* K₃Gd₃O₅NH [#36]: DFT-r2SCAN (remark: the magnetic order is undecided) highest magnetic moment on any atom 6.87 μ_B, magnetisation μ_0M 0.00 T, E(lowest non-FM order) − E(FM) -4 meV per magnetic atom
* Cs₇Pd₁₂S₁₆ [#25]: DFT-r2SCAN (remark: the magnetic order is undecided) highest magnetic moment on any atom 0.07 μ_B, magnetisation μ_0M 0.01 T, magnitude of the spin polarization at the Fermi level 59 %
* KMn5Ge3 [Cmcm]: DFT-r2SCAN highest magnetic moment on any atom 3.89 μ_B, magnetisation μ_0M 0.00 T, magnitude of the spin polarization at the Fermi level 0.00 %, E(lowest non-FM order) − E(FM) -149 meV per magnetic atom
* EuMg₃(BF₄)₈ [#1]: r2SCAN+rVV10 (remark: the magnetic order is undecided) highest magnetic moment on any atom 6.73 μ_B, magnetisation μ_0M 0.16 T, E(lowest non-FM order) − E(FM) 0.0 meV per magnetic atom